Simulation summary

| formula | symmetry | case | functional | result |
|---|---|---|---|---|
| Na2BaS2 | P-3m1 | - | PBEsol | long-wavelength index of refraction (isotropic average) 2.043; refractive index difference ne − no -0.057 |
| orthorhombic Cs2La2ZnCdSe6 | Amm2 | - | r2SCAN | density ρ 4.868 g/cc; mean NN distance 2.822 angstrom; unit-cell edge length a 11.58 angstrom; length of lattice vector b 4.399 angstrom; cell length c 16.01 angstrom; avg. 1NN shell distance (Se site) 2.698 angstrom |
| monoclinic CdBi2Te2Se2 | C2 | using the CdIn2Te2Se2 cell parameters | HSE06 | lowest ω_opt(Γ) (< 0 if imaginary) -28.70 1/cm |
| orthorhombic MgZn6O7 | Imm2 | - | r2SCAN | directionally averaged hole effective mass (harmonic mean) 0.676 m_e |